compound & symmetry & system & functional & result \\
\hline
Ba₂SrCaS₄ & P2/m, No. 10 & +0.75% uniaxial strain along [100] & r2SCAN meta-GGA & elastic strain energy 0.337 meV per atom; applied uniaxial stress (σ > 0 for tension) 0.496 GPa \\
Y2Ni2Ga & Immm & +1.5% biaxial strain in the (001) plane, other dimensions held & PET-OMat-S (machine-learned potential) & elastic strain energy 5.203 meV per atom; half-trace of the in-plane stress tensor (compression negative) 2.862 GPa \\
Mg₂CuAlSe₄ & I4̄2m, No. 121 & -1.5% biaxial strain in the (100) plane & r2SCAN meta-GGA & elastic strain energy 2.156 meV per atom; half-trace of the in-plane stress tensor (compression negative) -0.976 GPa \\
1T-HfSe₂ & P3̄m1, No. 164 & -1% uniaxial strain along [11-20] & PET-MAD-S 1.6+D3(BJ) (machine-learned potential) & elastic strain energy 0.888 meV per atom; applied uniaxial stress (σ > 0 for tension) -1.145 GPa \\